{"formula": "CrMoRu6Al4", "sg": "#38", "xc": "DFT-PBEsol", "calculated band gap [eV]": 0.0}
{"formula": "FeCo3Pd2(10-10) surface", "sg": "#164", "case": "6.8 Å film", "xc": "DFT-HSE06", "calculated band gap [eV]": 0.0}
{"formula": "MnIrCoAl(110) surface", "sg": "#216", "case": "6.2 Å film", "xc": "DFT-PBEsol", "calculated band gap [eV]": 0.0}
{"formula": "ZrInAl2(100) surface", "sg": "#119", "case": "4.0 Å film", "xc": "DFT-HSE06", "calculated band gap [eV]": 0.0}
{"formula": "Mn2AuN", "sg": "R-3m", "case": "(11-20) surface, 7.2 Å film", "xc": "DFT-HSE06", "calculated band gap [eV]": 0.0}
{"formula": "K2IrCl2Br4", "sg": "#12", "xc": "MGGAC", "calculated band gap [eV]": 0.0}
{"formula": "Ba2Nb2O7(110) surface", "sg": "#12", "case": "6.2 Å film", "xc": "HISS+SOC", "calculated band gap [eV]": 6.1}
{"formula": "IrCo2Ni", "case": "film with its surfaces parallel to the (11-20) planes, about 8 Å thick", "xc": "HISS", "calculated band gap [eV]": 0.0}
{"formula": "Ba3Ag2Sn2", "case": "film with its surfaces parallel to the (001) planes, about 8 Å thick (on the ordered crystal's own axes), with In for the outermost Sn", "xc": "DFT-HSE06", "calculated band gap [eV]": 0.0}
{"formula": "Sc4AlBiN2", "sg": "#38", "xc": "DFT-HSE06", "calculated band gap [eV]": 0.0}
{"formula": "Mg2VI6", "sg": "#162", "case": "two-dimensional (2D) nanosheet, 1 layer", "xc": "HSE12", "calculated band gap [eV]": 4.6}
{"formula": "Ti4VMo", "sg": "Amm2", "xc": "HISS", "calculated band gap [eV]": 0.0}
{"formula": "NaLi2Sb", "sg": "Fm-3m", "xc": "HISS+SOC", "calculated band gap [eV]": 1.3}
{"formula": "FeAu5", "sg": "#12", "xc": "PBEsol+DMFT", "calculated band gap [eV]": 0.0}
{"formula": "ScFe4P2(001) surface", "sg": "#136", "case": "7.0 Å film", "xc": "DFT-PBEsol", "calculated band gap [eV]": 0.0}
{"formula": "Sr3Au2Sn2", "sg": "#12", "xc": "r2SCAN+D3(BJ)-ATM", "calculated band gap [eV]": 0.0}